Simulation summary

crystal & case & functional & remark & result \\
\hline
gaseous NbCl4(NHtBu)⁺ & doublet, cation of: (tert-butylamido)tetrachloroniobium & ωB97X-D3(BJ) & the ion is at best metastable & q$_{Hirshfeld}$(Nb) 0.80 e; min. signed Hirshfeld charge on one Cl atom -0.09 e; most positive Hirshfeld charge on a single Cl atom -0.02 e; Hirshfeld charge of the NHtBu ligand 0.41 e; unpaired spin population on niobium from Hirshfeld analysis -0.02; minimum Cl atomic spin population (Hirshfeld) -0.01 \\
gaseous NbF5(NMe3)⁻ & doublet, anion of: pentafluoro(trimethylamine)niobium & ωB97X-D3(BJ) & - & q$_{Hirshfeld}$(Nb) 0.73 e; min. signed Hirshfeld charge on one F atom -0.39 e; most positive Hirshfeld charge on a single F atom -0.31 e; Hirshfeld charge on the trimethylamine ligand 0.03 e; unpaired spin population on niobium from Hirshfeld analysis 0.81; minimum F atomic spin population (Hirshfeld) 0.00 \\
gaseous Nb(O)HEt2 & name: diethylhydridooxoniobium & ωB97X-D3(BJ) & - & q$_{Hirshfeld}$(Nb) 0.71 e; q$_{Hirshfeld}$(O) -0.40 e; Hirshfeld charge of the lone H atom attached to the central Nb atom -0.18 e; sum of Hirshfeld atomic charges within each ethyl group -0.06 e \\
gaseous NbCl5(SMe2) & name: pentachloro(dimethyl sulfide)niobium & ωB97X-D3(BJ) & - & q$_{Hirshfeld}$(Nb) 0.67 e; min. signed Hirshfeld charge on one Cl atom -0.20 e; most positive Hirshfeld charge on a single Cl atom -0.13 e; q$_{Hirshfeld}$(SMe₂) 0.23 e \\